According to r²SCAN, SrAu₂SnSe₄ in I222, #23 has a density-of-states mass of the electrons of 0.81 mₑ, a density-of-states mass of the holes of 0.87 mₑ, an electrons' least distance to the next band, among the states near their edge of 1.21 eV, an electron mass in the lightest direction of 0.39 mₑ, an electron mass in the heaviest direction of 0.89 mₑ and a distance from the electrons' edge to the other spin's of 0.00 eV.

According to r2SCAN+rVV10, CsTbTeCl₂ in Pnma, #62 has a density-of-states mass of the electrons of 1.22 mₑ, a density-of-states mass of the holes of 2.48 mₑ, an electrons' least distance to the next band, among the states near their edge of 0.00 eV, an electron mass in the lightest direction of 0.33 mₑ, an electron mass in the heaviest direction of 5.80 mₑ and a distance from the electrons' edge to the other spin's of 0.00 eV.

According to r2SCAN+rVV10, GaSnF7 in P21 has a density-of-states mass of the electrons of 0.45 mₑ, a density-of-states mass of the holes of 12.92 mₑ, an electrons' least distance to the next band, among the states near their edge of 2.41 eV, an electron mass in the lightest direction of 0.44 mₑ, an electron mass in the heaviest direction of 0.47 mₑ and a distance from the electrons' edge to the other spin's of 0.00 eV.

At the r2SCAN+rVV10 level, ZnCl₂ in P4₂/mnm, #136 shows a density-of-states mass of the electrons of 0.37 mₑ, a density-of-states mass of the holes of 1.63 mₑ, an electrons' least distance to the next band, among the states near their edge of 2.63 eV, an electron mass in the lightest direction of 0.34 mₑ, an electron mass in the heaviest direction of 0.40 mₑ and a distance from the electrons' edge to the other spin's of 0.00 eV.

According to r²SCAN, Be₄GeSi₃N₈ in P1, #1 has a density-of-states mass of the electrons of 1.05 mₑ, a density-of-states mass of the holes of 2.10 mₑ, an electrons' least distance to the next band, among the states near their edge of 0.29 eV, an electron mass in the lightest direction of 0.54 mₑ, an electron mass in the heaviest direction of 0.75 mₑ and a distance from the electrons' edge to the other spin's of 0.00 eV.

At the r²SCAN level, Ga₂Se₅ in C2/m, #12 shows a density-of-states mass of the electrons of 0.43 mₑ, a density-of-states mass of the holes of 1.20 mₑ, a mean hole mass in r2SCAN of 0.77 mₑ, an electrons' least distance to the next band, among the states near their edge of 0.30 eV, an electron mass in the lightest direction of 0.14 mₑ and an electron mass in the heaviest direction of 0.64 mₑ.

At the r2SCAN+rVV10 level, Li₆MgTe₄ in R3̄m, #166 shows a density-of-states mass of the electrons of 2.05 mₑ, a density-of-states mass of the holes of 1.07 mₑ, an electrons' least distance to the next band, among the states near their edge of 0.17 eV, an electron mass in the lightest direction of 0.45 mₑ, an electron mass in the heaviest direction of 2.24 mₑ and a distance from the electrons' edge to the other spin's of 0.00 eV.

According to r²SCAN, As₂Te₂Se in R3̄m, #166 has a density-of-states mass of the electrons of 0.17 mₑ, a density-of-states mass of the holes of 0.57 mₑ, a mean hole mass in r2SCAN of 0.27 mₑ, an electrons' least distance to the next band, among the states near their edge of 0.20 eV, an electron mass in the lightest direction of 0.10 mₑ and an electron mass in the heaviest direction of 0.28 mₑ.

According to r2SCAN+rVV10, Mg₅O₄(OH)F in P3̄m1, #164 has a density-of-states mass of the electrons of 0.49 mₑ, a density-of-states mass of the holes of 3.69 mₑ, an electrons' least distance to the next band, among the states near their edge of 0.43 eV, an electron mass in the lightest direction of 0.47 mₑ, a distance from the electrons' edge to the other spin's of 0.00 eV and an electrons' distance to the next band at their edge of 0.43 eV.

At the r2SCAN+rVV10, without spin-orbit coupling, at 300 K level, Cs2GeSe3 in C2/m shows a density-of-states mass of the electrons of 1.83 mₑ and a density-of-states mass of the holes of 2.16 mₑ.

At the r2SCAN+rVV10 level, ferroelectric LiTaO₃ shows a density-of-states mass of the electrons of 4.48 mₑ, a density-of-states mass of the holes of 7.33 mₑ, an electrons' least distance to the next band, among the states near their edge of 0.00 eV, an electron mass in the lightest direction of 0.85 mₑ, an electron mass in the heaviest direction of 2.00 mₑ and a distance from the electrons' edge to the other spin's of 0.00 eV.

At the r2SCAN+rVV10 level, La3PaO7 in Cmcm shows a density-of-states mass of the electrons of 17.40 mₑ, a density-of-states mass of the holes of 4.13 mₑ, an electrons' least distance to the next band, among the states near their edge of 0.01 eV, an electron mass in the lightest direction of 5.05 mₑ, a distance from the electrons' edge to the other spin's of 0.00 eV and an electrons' distance to the next band at their edge of 0.34 eV.

At the r2SCAN+rVV10 level, SbO(SO₄)F in P2₁/c, #14 shows a density-of-states mass of the electrons of 0.96 mₑ, a density-of-states mass of the holes of 14.60 mₑ, an electrons' least distance to the next band, among the states near their edge of 0.51 eV, an electron mass in the lightest direction of 0.63 mₑ, an electron mass in the heaviest direction of 1.54 mₑ and a distance from the electrons' edge to the other spin's of 0.00 eV.

According to r2SCAN+rVV10, Cs₂AgYF₆ in Fm3̄m, #225 has a density-of-states mass of the electrons of 0.52 mₑ, a density-of-states mass of the holes of 21.24 mₑ, an electrons' least distance to the next band, among the states near their edge of 2.11 eV, an electron mass in the lightest direction of 0.53 mₑ, an electron mass in the heaviest direction of 0.53 mₑ and a distance from the electrons' edge to the other spin's of 0.00 eV.

According to r²SCAN, Zn₄BeS₅ in I4̄m2, #119 has a density-of-states mass of the electrons of 0.24 mₑ, a density-of-states mass of the holes of 1.50 mₑ, an electrons' least distance to the next band, among the states near their edge of 0.37 eV, an electron mass in the lightest direction of 0.24 mₑ, an electron mass in the heaviest direction of 0.28 mₑ and a distance from the electrons' edge to the other spin's of 0.00 eV.

At the r2SCAN+rVV10 level, weberite-type La3TaO7 in Cmcm shows a density-of-states mass of the electrons of 4.00 mₑ, a density-of-states mass of the holes of 3.70 mₑ, an electrons' least distance to the next band, among the states near their edge of 0.02 eV, an electron mass in the lightest direction of 0.89 mₑ, an electron mass in the heaviest direction of 4.69 mₑ and a distance from the electrons' edge to the other spin's of 0.00 eV.

According to r²SCAN, BaCa2O3 in P-3m1 has a density-of-states mass of the electrons of 1.46 mₑ, a density-of-states mass of the holes of 1.62 mₑ, an electrons' least distance to the next band, among the states near their edge of 2.39 eV, an electron mass in the lightest direction of 0.51 mₑ, an electron mass in the heaviest direction of 1.00 mₑ and a distance from the electrons' edge to the other spin's of 0.00 eV.

At the r2SCAN+rVV10 level, NaDyO₂ in I4₁/amd, #141 shows a density-of-states mass of the electrons of 0.74 mₑ, a density-of-states mass of the holes of 8.32 mₑ, an electrons' least distance to the next band, among the states near their edge of 0.03 eV, an electron mass in the lightest direction of 0.47 mₑ, an electron mass in the heaviest direction of 0.97 mₑ and a distance from the electrons' edge to the other spin's of 0.00 eV.

According to a calculation of effective masses (r2SCAN on HSE06's structure, without spin-orbit coupling), In₂(CN₂)₃ in R3̄c, #167 has a density-of-states mass of the electrons of 0.91 mₑ, a density-of-states mass of the holes of 7.25 mₑ, a mean hole mass of 2.91 mₑ, an electrons' least distance to the next band, among the states near their edge of 1.15 eV, an electron mass in the lightest direction of 0.42 mₑ and an electron mass in the heaviest direction of 1.37 mₑ.

At the r2SCAN+rVV10 level, Na₃Pr₂YO₆ in Fddd, #70 shows a density-of-states mass of the electrons of 0.43 mₑ, a density-of-states mass of the holes of 8.80 mₑ, an electrons' least distance to the next band, among the states near their edge of 0.05 eV, an electron mass in the lightest direction of 0.35 mₑ, an electron mass in the heaviest direction of 0.48 mₑ and a distance from the electrons' edge to the other spin's of 0.00 eV.

According to r²SCAN, BaSiO3 in P63/mmc has a density-of-states mass of the electrons of 1.89 mₑ, a density-of-states mass of the holes of 3.10 mₑ, an electrons' least distance to the next band, among the states near their edge of 0.00 eV, an electron mass in the lightest direction of 0.64 mₑ, an electron mass in the heaviest direction of 0.84 mₑ and a distance from the electrons' edge to the other spin's of 0.00 eV.

According to r2SCAN+rVV10, GaBrCl₂ in Fddd, #70 has a density-of-states mass of the electrons of 2.88 mₑ, a density-of-states mass of the holes of 2.42 mₑ, an electrons' least distance to the next band, among the states near their edge of 0.00 eV, an electron mass in the lightest direction of 0.95 mₑ, an electron mass in the heaviest direction of 5.86 mₑ and a distance from the electrons' edge to the other spin's of 0.00 eV.

At the a calculation of effective masses (r2SCAN on HSE06's structure, without spin-orbit coupling) level, TiSn₂O₆ in P4₂/mnm, #136 shows a density-of-states mass of the electrons of 1.16 mₑ, a density-of-states mass of the holes of 1.60 mₑ, a mean hole mass of 1.64 mₑ, an electrons' least distance to the next band, among the states near their edge of 0.88 eV, an electron mass in the lightest direction of 0.59 mₑ and an electron mass in the heaviest direction of 1.75 mₑ.

According to r2SCAN+rVV10, without spin-orbit coupling, at 300 K, As₂S₃ in P6₃cm, #185 has a density-of-states mass of the electrons of 3.86 mₑ and a density-of-states mass of the holes of 1.94 mₑ.

At the r²SCAN level, MgZnO₂ in I4₁/amd, #141 shows a density-of-states mass of the electrons of 0.30 mₑ, a density-of-states mass of the holes of 5.20 mₑ, an electrons' least distance to the next band, among the states near their edge of 3.31 eV, an electron mass in the lightest direction of 0.30 mₑ, an electron mass in the heaviest direction of 0.31 mₑ and a distance from the electrons' edge to the other spin's of 0.00 eV.

At the r²SCAN level, ZnBe₂S₃ in Cmc2₁, #36 shows a density-of-states mass of the electrons of 1.11 mₑ, a density-of-states mass of the holes of 1.53 mₑ, an electrons' least distance to the next band, among the states near their edge of 0.63 eV, an electron mass in the lightest direction of 0.38 mₑ, an electron mass in the heaviest direction of 1.06 mₑ and a distance from the electrons' edge to the other spin's of 0.00 eV.

According to r2SCAN+rVV10, Cm₃TaO₇ in Cmcm, #63 has a density-of-states mass of the electrons of 5.43 mₑ, a density-of-states mass of the holes of 25.10 mₑ, an electrons' least distance to the next band, among the states near their edge of 0.00 eV, an electron mass in the lightest direction of 1.28 mₑ, an electron mass in the heaviest direction of 5.71 mₑ and a distance from the electrons' edge to the other spin's of 0.00 eV.

At the r2SCAN+rVV10 level, Li2TeO4 in C2/c shows a density-of-states mass of the electrons of 0.65 mₑ, a density-of-states mass of the holes of 7.75 mₑ, an electrons' least distance to the next band, among the states near their edge of 1.66 eV, an electron mass in the lightest direction of 0.52 mₑ, an electron mass in the heaviest direction of 1.03 mₑ and a distance from the electrons' edge to the other spin's of 0.00 eV.

According to r²SCAN, Na₃B₃C₂₀ in Pm3̄n, #223 has a density-of-states mass of the electrons of 4.84 mₑ, a density-of-states mass of the holes of 3.81 mₑ, an electrons' least distance to the next band, among the states near their edge of 0.00 eV, an electron mass in the lightest direction of 1.93 mₑ, an electron mass in the heaviest direction of 1.93 mₑ and a distance from the electrons' edge to the other spin's of 0.00 eV.

According to r2SCAN+rVV10, BaSrCdMoO6 in P21 has a density-of-states mass of the electrons of 4.64 mₑ, a density-of-states mass of the holes of 5.10 mₑ, an electrons' least distance to the next band, among the states near their edge of 0.00 eV, an electron mass in the lightest direction of 2.54 mₑ, an electron mass in the heaviest direction of 3.47 mₑ and a distance from the electrons' edge to the other spin's of 0.00 eV.

According to r2SCAN+U, without spin-orbit coupling, at 300 K, LiMg₂AlV₄O₈ in C222, #21 has a density-of-states mass of the electrons of 0.29 mₑ and a density-of-states mass of the holes of 3.40 mₑ.

At the r2SCAN+rVV10, without spin-orbit coupling, at 300 K level, LiZnBeAlSe₄ in Pc, #7 shows a density-of-states mass of the electrons of 0.25 mₑ and a density-of-states mass of the holes of 1.48 mₑ.